DFT results

crystal & space group & case & functional & remark & result \\
\hline
HfZrN2 & P4/mmm & +0.8% biaxial strain in the (001) plane & DFT-PBEsol & without LO-TO splitting & highest zone-center phonon 533 cm⁻¹ \\
Sr2ZrSnO6 & C2/m & - & HSE06@PBE & - & calculated band gap 5.68 eV \\
KNaAl2Te4 & I422 & -1.5% uniaxial strain along [001] & PET-OMAD-S (machine-learned potential) & - & lowest optical phonon at the zone centre (negative if imaginary) 50.40 cm⁻¹ \\
CdZnS2 & R3m & - & Stillinger-Weber (force field) & - & bulk modulus 79 GPa \\
Na2IrO3 & C2/m & uniaxial strain ∥ [010]: -2.4% & DFT-PBEsol & - & magnetic moment 0.17 μB per atom \\
L12 Pd3Au & Pm-3m & +1% biaxial strain in the (110) plane & PET-OMAD-S (machine-learned potential) & - & energy relative to the unstrained cell 2.079 meV/atom; mean in-plane stress, positive in tension 2.239 GPa \\
NbTi5C2N2 & C2 & +1% (001) biaxial strain & GFN1-xTB (tight binding) & - & volume 10.7 Å³ per atom \\
TaNbS5 & Amm2 & external pressure of 1.5 GPa & PW91 & - & density of states within about 0.2 eV of the Fermi level 0.570 states/eV per atom \\
Zr2HfS6 & I4/mmm & external pressure of 6 GPa & vdW-DF-cx & - & calculated band gap 0.00 eV \\
Y2InGaO6 & P-6m2 & - & DFT-PBEsol & - & hole mass (harmonic mean over directions) 1.150 m_e; shear modulus (Hill average) 64.42 GPa; Young's modulus (Hill average) 170.8 GPa; elastic constant C11 242.7 GPa; elastic constant C12 126.0 GPa \\
Cd2CuO3 & Immm & +1% (100) biaxial strain & PET-OMAD-S (machine-learned potential) & - & energy relative to the unstrained cell 2.551 meV/atom; mean in-plane stress, positive in tension 3.321 GPa \\
PbBi6S10 & R-3m & - & PET-OMat-S+D3(BJ) (machine-learned potential) & - & bulk modulus 38 GPa \\
CaSnTi2O6 & P4/mmm & - & revTPSS & doubtful & electron effective mass 0.62 electron masses \\
ScCuTe2 & P3m1 & +2% [11-20] uniaxial strain, lateral dimensions fixed & DFT-PBE & - & calculated smallest direct gap 0.661 eV \\
TiSn3O6 & P4/mmm & - & DFT (r2SCAN) & - & calculated smallest direct gap 1.548 eV \\
cubic LaAlO3 & - & +1% (001) biaxial strain & PET-OMat-S (machine-learned potential) & - & energy relative to the unstrained cell 2.316 meV/atom; mean in-plane stress, positive in tension 3.328 GPa \\
Ti4PtNi3Si4 & Pm & +2.4% (001) biaxial strain & DFT (r2SCAN) & - & volume 13.8 Å³ per atom \\
AuCu2Bi3 & P-3m1 & with the lattice vectors of AuCu2Sn3 & DFT-PBEsol & - & mean distance to the nearest neighbour 2.628 Å; mean distance from the Bi site to its 6 nearest neighbours 2.744 Å \\
ordered Cd0.75Zn0.25Se & Pmc21 & - & PBE+D3 & doubtful: it includes the strain energy of another functional's geometry & energy relative to the P21 order -0.557 meV/atom \\
β-Y2Si2O7 & - & uniaxial strain ∥ [001]: +3% & DFT (r2SCAN) & - & electron effective mass 0.52 electron masses \\
MgGeSi2P4 & I-4 & - & DFT-PBEsol & - & volume 20.1 Å³ per atom \\
cubic CsPbCl3 & - & - & RPBE & - & electron effective mass 0.32 electron masses \\
Sn2HfS6 & P-3m1 & - & GLLB-SC & - & electron effective mass 0.53 electron masses \\
Ti3SnO8 & C2/m & - & DFT (r2SCAN) & - & mean distance from the Ti site to its 6 nearest neighbours 1.969 Å \\